Simulation summary

Formula, Space group, Case, Theory, Theoretical band gap E_g [eV]
C12H12N2Te2, "P-1, no. 2", P = 3 GPa, r²SCAN+D3(BJ)-ATM+SOC, 1.32
In2Al3AgSe8, "P-4, no. 81", -, HLE16, 1.43